P-3m1 Ti2O(01-11) on R-3m PdCoO2(01-12)
functional: r2SCAN+rVV10
W_sep: 3.51 J/m²
shortest interfacial contact distance: 1.88 Å
work function difference (Ti₂O minus PdCoO₂): -1.47 eV

Y₄HfN₅(130) [I4]
functional: DFT (r2SCAN)
work function φ: 1.74 eV

TaNi [R3̄m]
functional: DFT (r2SCAN)
mass per unit volume: 14.26 g/cm^3
signed distance to the hull of all other phases (positive above): 28 meV atom⁻¹
cohesion energy: 6.56 eV per atom
D(E_F): 0.80 per eV per atom

trigonal Mg₃Nb₆O₁₁(011̄2)/cubic cadmium sulfide (110) interface
functional: r2SCAN+rVV10 with HSE06 band edges
barrier height for holes going from Mg₃Nb₆O₁₁ to CdS: 1.64 eV
barrier height for electrons going from CdS to Mg₃Nb₆O₁₁: 0.707 eV

monoclinic Ba₂Bi₂O₅(100) with an orthorhombic AlGaN₂(110) [wurtzite (10-10)] overlayer
functional: r2SCAN+rVV10
W_sep: 1.27 J/m²
shortest interfacial contact distance: 1.86 Å
interface dipole potential step ΔV: 1.52 eV

2D heterostructure cadmium iodide/PbFI
functional: HSE06 with r2SCAN's spin-orbit shift
calculated E_g(PbFI): 2.77 eV
calculated E_g(CdI₂): 3.12 eV

orthorhombic potassium sulfate (100)/hexagonal molybdenum diselenide (0001) interface
functional: r2SCAN+rVV10 with HSE06 band edges
barrier height for holes going from K₂SO₄ to MoSe₂: -1.09 eV
barrier height for electrons going from MoSe₂ to K₂SO₄: 5.09 eV

YMnSi [P4/nmm]
functional: DFT (r2SCAN)
E_f: -0.67 eV per atom

trigonal silicon nitride (101̄0) with a cubic niobium nitride (100) overlayer
functional: r2SCAN+rVV10
shortest interfacial contact distance: 1.71 Å
interface dipole potential step ΔV: -0.385 eV

2D heterostructure tin diselenide/germanium monosulfide
functional: r2SCAN+rVV10 with HSE06 band edges
remark: this method failed a lab check: barrier for holes
barrier height for holes going from GeS to SnSe₂: 0.849 eV

tetragonal Ca₂ZnN₂(110) with a cubic silver(111) overlayer, coincidence cell 2
functional: r2SCAN+rVV10
shortest interfacial contact distance: 2.69 Å
interface dipole potential step ΔV: 1.57 eV

niobium disulfide–platinum diselenide monolayer interface
functional: r2SCAN+rVV10 with HSE06 band edges
remark: this method failed a lab check: a barrier's change between two contacts, against spectra
Schottky barrier Φ_n: 1.57 eV
Schottky barrier Φ_p: 0.167 eV

titanium dioxide (110) [P4₂/mnm] with a cubic potassium(110) overlayer
functional: r2SCAN+rVV10
shortest interfacial contact distance: 2.44 Å
interface dipole potential step ΔV: -2.65 eV

cubic VRh₃(111) with an orthorhombic Cu₃Sn(100) overlayer
functional: r2SCAN+rVV10
W_sep: 3.83 J/m²
shortest interfacial contact distance: 2.63 Å
work function difference (Cu₃Sn minus VRh₃): -0.438 eV

tetragonal HgCdTe₂(001) [zincblende (100)] with a cubic Mo₃Al₂C(100) overlayer
functional: r2SCAN+rVV10
remark: this method failed a lab check: work of separation
W_sep: 1.81 J/m²

2D heterostructure zirconium nitride chloride/MoSi₂N₄
functional: r2SCAN+rVV10 with HSE06 band edges
remark: this method failed a lab check: barrier for holes
barrier height for holes going from MoSi₂N₄ to ZrNCl: 1.46 eV

orthorhombic Na₂PtO₂(011)/hexagonal molybdenum ditelluride (0001) interface
functional: r2SCAN+rVV10 with HSE06 band edges
barrier height for holes going from Na₂PtO₂ to MoTe₂: 0.133 eV
barrier height for electrons going from MoTe₂ to Na₂PtO₂: 2.11 eV

tetragonal Ba₂ZrS₄(001) with a tetragonal zirconium trialuminide (001) overlayer
functional: r2SCAN+rVV10
shortest interfacial contact distance: 2.41 Å
interface dipole potential step ΔV: 1.67 eV

orthorhombic red lead (100) with an orthorhombic nickel monosilicide (001) overlayer
functional: r2SCAN+rVV10
shortest interfacial contact distance: 1.61 Å
interface dipole potential step ΔV: -0.215 eV

β-Ga₂O₃/β-AlGaO₃ heterojunction, pseudomorphic on β-Ga₂O₃(001)
functional: a dielectric-dependent hybrid + SOC
barrier height for electrons going from β-Ga₂O₃ to β-AlGaO₃: 0.863 eV
calculated E_g(β-Ga₂O₃): 5.04 eV
calculated E_g(β-AlGaO₃): 6.04 eV

tetragonal zinc germanium arsenide (101) with a hexagonal silicon nitride (112̄0) overlayer
functional: r2SCAN+rVV10
W_sep: 1.67 J/m²
shortest interfacial contact distance: 1.89 Å
interface dipole potential step ΔV: 2.47 eV

orthorhombic silicon disulfide (010)/tetragonal strontium hydride bromide (001) interface
functional: r2SCAN+rVV10 with HSE06 band edges
barrier height for holes going from SiS₂ to SrHBr: 0.0243 eV
barrier height for electrons going from SrHBr to SiS₂: -0.876 eV

SrGa₂As₂O₇(101̄4) [R32]
functional: DFT (r2SCAN)
surface formation energy: 0.76 J/m²

Fm-3m BaO(100) on F-43m CdTe(110)
functional: r2SCAN+rVV10 with HSE06 band edges
barrier height for holes going from BaO to CdTe: -0.657 eV
barrier height for electrons going from CdTe to BaO: 1.28 eV